First-principles data

## isomerization of cyclic C5* to CCCCC* over Ir(111), ring-C5: a ring of bare carbon atoms
rev-vdW-DF2 results
remark: this method missed its lab check
E$_{TS}$ − E$_{IS}$, with the adsorbed reactant as initial state: 0.20 eV

## reaction BC* → B* + C* on Ni-terminated δ-Ni2Si(100) (axes b < a < c)
optB88-vdW//rev-vdW-DF2 results
remark: the same calculation in rev-vdW-DF2 missed its lab check
E$_{TS}$ − E$_{IS}$, with the adsorbed reactant as initial state: 1.39 eV